Calculations on the As–Cl complex (As_Si–Cl_C) in 4H-silicon carbide (at h-C and h-Si lattice sites, total magnetization 1 μB for q = +1 and 0 μB for q = 0) with r²SCAN (remark: depends on the cell's size; from an extrapolated curve; such barriers missed their lab check, and real ones can be far lower) yield a classical thermal barrier for hole capture from the 1D configuration-coordinate model, starting charge state 0 of 1.34 eV.

Calculations on the Sr–vacancy complex (Sr_Hf–V_O) in m-hafnium oxide (O site surrounded by 3 Hf atoms averaging 2.08 Å away, m_tot(q = +1) = 1 μB, m_tot(q = 0) = 0 μB) with r²SCAN (remark: one charge is never the lowest (negative U); one charge would lose its carrier to a band; from an extrapolated curve; such barriers missed their lab check, and real ones can be far lower) yield a classical barrier to electron trapping by the defect in charge state +1, from configuration-coordinate curves of 1.81 eV.

With HISS, we obtain for the Ga–H complex (Ga_Al–Hᵢ) in alpha-alumina (total magnetic moment 1 μB for q = -2 and 0 μB for q = -3, metastable configuration at q = -3) (remark: the pair isn't bound at some charges; such barriers missed their lab check, and real ones can be far lower) a classical barrier to electron trapping by the defect in charge state -2, from configuration-coordinate curves of 0.15 eV and an electron capture barrier from Marcus theory (initial charge state -2) of 0.14 eV.

With HISS, we obtain for the Au–Ga complex (Au_Si–Ga_Si) in c-silicon (total magnetization (μB): 1 for q = -1, 0 for q = -2) (remark: such barriers missed their lab check, and real ones can be far lower) a classical barrier to electron trapping by the defect in charge state -1, from configuration-coordinate curves of 0.00 eV, an electron capture barrier from Marcus theory (initial charge state -1) of 0.00 eV and a Marcus barrier for hole capture in charge state -2 of 2.17 eV.

Calculations on Sr on Zr's site in monoclinic ZrO2 (space group P21/c) (net spin 0 μB at charge 0 and 1 μB at charge -1, in a metastable form at charge 0) with HISS (remark: one charge is never the lowest (negative U); the carrier changes its orbital on the way; from an extrapolated curve; such barriers missed their lab check, and real ones can be far lower) yield a classical barrier to electron trapping by the defect in charge state 0, from configuration-coordinate curves of 0.01 eV and an electron capture barrier from Marcus theory (initial charge state 0) of 0.01 eV.

With DD-r2SCAN, we obtain for a Fe interstitial defect (Feᵢ) in wurtzite gallium nitride (space group P6₃mc) (total magnetization (μB): 4 for q = +2, 3 for q = +1) (remark: such barriers missed their lab check, and real ones can be far lower) a classical barrier to electron trapping by the defect in charge state +2, from configuration-coordinate curves of 0.36 eV, an electron capture barrier from Marcus theory (initial charge state +2) of 0.36 eV and a Marcus barrier for hole capture in charge state +1 of 0.68 eV.

With r²SCAN, we obtain for substitutional Au on the Zn site (Au_Zn) in wurtzite zinc oxide (total magnetization (μB): 1 for q = 0, 0 for q = -1) (remark: from an extrapolated curve; such barriers missed their lab check, and real ones can be far lower) a classical thermal barrier for hole capture from the 1D configuration-coordinate model, starting charge state -1 of 0.03 eV.

Calculations on a Si-vacancy complex (Si_Ge–V_Ge) in alpha-germanium (total magnetization (μB): 1 for q = -1, 2 for q = -2) with HSE (remark: the spin is unsure; the pair isn't bound at some charges; the carrier changes its orbital on the way; such barriers missed their lab check, and real ones can be far lower) yield a classical barrier to electron trapping by the defect in charge state -1, from configuration-coordinate curves of 0.20 eV.